DFT results

Within r2SCAN on r2SCAN+rVV10 geometries, a C atom (in C9H24NO3Si, which has no bond to the surface; bonded to 2 H, N and C) of reacted (3-aminopropyl)triethoxysilane (turned into C9H24NO3Si (with H from the slab, with no bond to the surface)) on Ru(0001) with one fcc-bound H atom per top-layer Ru atom (at a coverage of 0.63/nm²) (remark: other products may be lower; the hole is probably overscreened in this small cell) is found to have a Q_Bader of C (final state, incl. core-hole charge) of -0.77 e and a Bader electrons gained by the adsorbate upon core-hole creation (overestimates the charge transfer) of 0.35.

The reaction [C2H3O2]* + TiCl4 → Cl* + [C2H3O2]TiCl3 at a full inhibitor layer of acetic acid (bound by AcOH + NH2* → C2H3O2* + NH3; 4.3 per nm²), less one molecule per cell, on amorphous Si3N4 with 4.3 NH2 and 4.3 NH per nm² (1.16 nm² cell) was studied in rev-vdW-DF2//r2SCAN+rVV10 (remark: not checked against measurements; its edge-sharing tetrahedra may be unusually reactive; one patch of a glass that a learned potential made; the slab has a lower form), where its TS energy relative to separated reactants equals 0.89 eV, its activation energy E_a referenced to the adsorbed state equals 2.03 eV, its reaction energy to the adsorbed products, relative to the separated reactants equals -0.35 eV and its overall reaction energy, separated reactants to separated products equals 0.20 eV.

The reaction Cl* + H* → HCl(g) (recombinative desorption) at the two atoms of one dimer (Si-Cl and Si-H) on otherwise hydrogen-terminated silicon (001)-(2×1) with one carbon atom just below the adsorption site (A = 2.36 nm² per surface cell) was studied in HSE06-D3(BJ)//r2SCAN+rVV10 with a CCSD(T) cluster correction (remark: not checked against measurements), where its reaction energy to the separated products equals 3.14 eV, its reaction energy, final state = products on the surface before desorption equals 2.96 eV and its product desorption energy equals 0.18 eV.

Within PBEsol, Zr₂Si [I4/mcm] (remark: not checked against measurements) is found to have a ρ₀λ product along a (constant mean free path approximation) of 24.7 ×10⁻¹⁶ Ω m², a ρ₀λ product along c (constant mean free path approximation) of 11.7 ×10⁻¹⁶ Ω m² and a (ρ₀λ)_avg, average over transport directions, constant mean free path of 18.0 ×10⁻¹⁶ Ω m².

the gas-phase reaction ZnCpCl → ZnCl + Cp was studied in a collision-limit estimate on r2SCAN-D4//PBE0-D3(BJ) (remark: not checked against measurements), where its log10 of an upper bound on the high-pressure rate constant in s⁻¹ at 200 °C equals -9.9, its log10 of an upper bound on the high-pressure rate constant in s⁻¹ at 300 °C equals -4.8 and its log10 of an upper bound on the high-pressure rate constant in s⁻¹ at 400 °C equals -1.2.

Within r2SCAN, substitutional Ca solute on the Cu site at a coherent (111) twin boundary in Cu [Fm-3m] (remark: this method missed its lab check) is found to have a Δγ per 1% of sites (dilute random solution estimate) of -1.1 mJ/m².

Within rev-vdW-DF2//r2SCAN+rVV10, the reaction O(surface) + 2 HF(g) → 2 F(surface) + H2O(g) on restructured surface of fluorine-containing amorphous HfO₂ following exchange of 0.8 oxygen atoms per nm² for 2 F apiece (surface area of 1.20 nm² per cell) (remark: not checked against measurements; one patch of a glass that a learned potential made) is found to have an average reaction energy from zero to this coverage of -1.29 eV.

An O atom (neighbours Zn at 1.93 Å (which has 5 O), In at 2.03 Å (4 O), In at 2.08 Å (5 O); 3.21 Å from the defect) at an O vacancy (charge +1; the missing O was bonded to 1 In and 2 Zn; nearest metals Zn at 1.5 Å, In at 2.0 Å, Zn at 2.6 Å, Zn at 3.3 Å and Zn at 3.4 Å) in amorphous 2:1:3 indium-gallium-zinc oxide was studied in LAK on r2SCAN geometries (remark: not checked against measurements; a learned potential made the glass; it may ionize in a larger cell; this form is never the stable one in HSE06), where its ¹⁷O Fermi contact term equals -53.0 MHz, its smallest-magnitude principal value of the ¹⁷O hyperfine tensor equals -40.9 MHz, its ¹⁷O hyperfine principal value (intermediate in magnitude) equals -41.0 MHz and its principal ¹⁷O hyperfine coupling constant of largest magnitude equals -77.1 MHz.

breakdown of CH₃N(C)CH₂CNC already adsorbed on nickel (111) into CH₃N(C)CH₂C* and CN* was studied in r2SCAN+rVV10//rev-vdW-DF2 (remark: the same calculation in rev-vdW-DF2 missed its lab check), where its reaction barrier measured from the adsorbed reactant equals 0.45 eV.

Within ωB97M-V/C-PCM//B3LYP-D4, aq. HO₂⁻ oxidation of Ge(OH)₃-SnH₃ (Ge-Sn bond, cluster model for GeSn) (3 additional explicit water molecules, 1 M etchant, stepwise oxidation) (remark: this method missed its lab check) is found to have a largest free energy barrier at 25 °C measured from the reactants or any preceding minimum of 52.9 kJ mol⁻¹ and a log10 of the reaction rate per bond in 1/s from the Eyring equation at 25 °C with 1 M etchant of 3.5.

Within harmonic transition-state theory on r2SCAN+rVV10//rev-vdW-DF2, the reaction HCO* → CO* + H* on Rh(111) precovered with 6.0 CO per nm² (1.01 nm² cell) (remark: the same calculation in rev-vdW-DF2 missed its lab check on clean surfaces' barriers; the slab's lower magnetic state isn't used) is found to have a lg(k_fwd/s⁻¹) at 200 °C of 9.2, a lg(k_fwd/s⁻¹) at 300 °C of 9.9, a lg(k_fwd/s⁻¹) at 400 °C of 10.4 and a log10 of the reverse rate constant in s⁻¹ at 300 °C, per site at unit coverages of 0.0.

Within optB88-vdW//r2SCAN+rVV10, the reaction HfCl4 → HfCl3* + Cl* at a full inhibitor layer of acetic acid (bound by AcOH → C2H3O2* + ½ H2; 7.4 per nm²) on clean tungsten (110) surface (A = 1.48 nm² per cell) (remark: not checked against measurements; the inhibitors move aside, over an unknown barrier) is found to have a reaction energy to the adsorbed products, relative to the separated reactants of 0.35 eV.

the gas-phase ion-pair formation e⁻ + W(CO)4(NCMe) → W(CO)3(NCMe)⁻ + CO⁺ + e⁻ (NCMe: acetonitrile) was studied in r2SCAN-D4//ωB97X-D3(BJ) (remark: not checked against measurements), where its thermochemical onset at 0 K equals 14.09 eV.

P segregated at the Σ5 (210)[001] symmetric tilt grain boundary in fcc Ir (1 solute atom per 0.83 nm²) was studied in RPBE (remark: only its sign in r2SCAN was checked against measurements; the fracture surfaces are metastable), where its effect of solute on work of separation, per solute atom, Rice-Wang (positive = cohesion-enhancing, negative = embrittling), without solute rearrangement to other surface sites equals -1.40 eV.

the reaction Ti(N(CH3)2)2(NH)Cl* → Ti(N(CH3)2)2(NH)* + Cl* on N/Ti-terminated TiN(100) was studied in rev-vdW-DF2 (remark: this method missed its lab check), where its reaction barrier measured from the adsorbed reactant equals 1.09 eV.

the reaction of TiBr₄ with H₂O₂ to form Ti(OOH)Br₃ and HBr in the gas phase was studied in ωB97X-D3(BJ), where its singlet TS entropy relative to isolated reactants (T = 298 K, p = 1 bar) equals -160.7 J/(mol K) and its change in zero-point energy on going from the free reactants to the singlet transition state equals -7.9 kJ mol⁻¹.

Within r2SCAN+rVV10, wurtzite AlN with Zn on 16.7% of the cation sites and V on 8.33% of the cation sites (stress-free, one quasi-random Al36Zn8V4N48 cell, single domain) (remark: this method missed its lab check; the gap is narrow, which makes responses unsure) is found to have a piezoelectric coefficient d33 of 5.5 pm/V, a piezoelectric coefficient d31 of -2.2 pm/V, a piezoelectric coefficient d15 of -2.3 pm/V and an effective piezoelectric coefficient d33,f of a clamped film along c of 4.08 pm/V.

Within HSE06+D3(BJ)//r2SCAN+rVV10, a single Ir adatom on Si(100)-(2×1), with one OH and one H on each dimer, and every OH on the same side of the row (surface reactions not excluded) (remark: the same calculation in r2SCAN+rVV10 missed its lab check; an atom lies within the surface; it reacts with the surface, and a lower structure may well be missing) is found to have an E_b = E_slab + E_atom − E_slab+atom of 5.73 eV.

Within r2SCAN ΔSCF on r2SCAN+rVV10 geometries, a C atom (bonded to 3 H and C) of gaseous butanal (molecule in vacuo) is found to have a C 1s CEBE (vs. vacuum, calibrated to one measured line) of 290.79 eV, an E_B(C 1s) − E_B(C 1s of C bonded to 4 H in gas-phase CH₄) of -0.05 eV, a C 1s CLS in the initial-state approximation, relative to C bonded to 4 H in an isolated CH₄ molecule of 0.44 eV and a C 1s final-state shift (screening part only) vs. C bonded to 4 H in CH₄(g) of -0.49 eV.

neutral loss of CO on electron ionization of gaseous MnI(CO)₂ (products: MnI(CO)⁺ + CO + 2 e⁻) was studied in r2SCAN-D4//ωB97X-D3(BJ) (remark: not checked against measurements), where its thermochemical onset at 0 K equals 8.24 eV.

N penetration into Al-terminated θ-CuAl₂(001) (most weakly bound atom of a 5.5 atoms/nm² N adlayer (4 per cell), the rest remaining adsorbed, from its most stable subsurface site within 2.15 Å of the surface to its most stable site at a depth of 2.15–4.3 Å) was studied in RPBE + harmonic transition-state theory on rescaled rev-vdW-DF2 geometries and vibrations (remark: not checked against measurements; a whole plane shifted sideways, so it may depend on the slab's size), where its log₁₀ rate constant (s⁻¹) at 200 °C equals 3.4, its log₁₀ rate constant (s⁻¹) at 300 °C equals 5.1 and its log₁₀ rate constant (s⁻¹) at 400 °C equals 6.3.

Al_Ti in a-TiB₂ (site average) was studied in RPBE on r2SCAN geometries (remark: not checked against measurements; a learned potential made the glass), where its substitution energy relative to bulk Al and bulk Ti equals 1.87 eV.

Within transition-state theory on HSE06-D3(BJ)//r2SCAN+rVV10, the reaction O-H* + SiMe3(NMe2) → O-SiMe3* + HNMe2 (SiMe3(NMe2) = (dimethylamino)trimethylsilane) on hydroxylated rutile SnO2(110), with 4.7 terminal OH and 4.7 bridging OH per nm² (1.29 nm² periodic slab, gas held at 10 Pa) (remark: r2SCAN+rVV10 missed its lab check on sticking probabilities; a lower path may exist; a lower, reacted state exists; sensitive to the slab's thickness) is found to have an Arrhenius activation energy of the reaction from the adsorbed state at 250 °C of 0.81 eV, a base-10 logarithm of the unimolecular rate constant from the adsorbed state in s⁻¹ at 250 °C of 3.5, a log10 k_r (reverse reaction, k_r in s⁻¹) at 250 °C of 2.0 and a decadic logarithm of the reaction probability per incident molecule at 250 °C of -7.2.

The reaction B-C + H2 → B-H + H-C of one molecule with one B-C bond in non-crystalline SiBCN with 8 atom % H (represented by Si₂₈B₂₄N₅₄C₈H₁₀) (at one 1.57 Å bond picked as typical, with the attacked B bonded to 2 N and 1 C, and the leaving C to 2 B and 2 Si at angles of 108°, 113° and 114° to the bond, at the transition state) was studied in r2SCAN+rVV10 (remark: the glass is a bond-switching model; other bonds change too), where its Bader charge on the attacked B atom equals 2.11 e, its leaving C Bader charge equals -2.31 e, its Bader charge on the attacking H atom of the molecule equals -0.39 e and its net atomic charge of the transferred H from Bader analysis equals 0.01 e.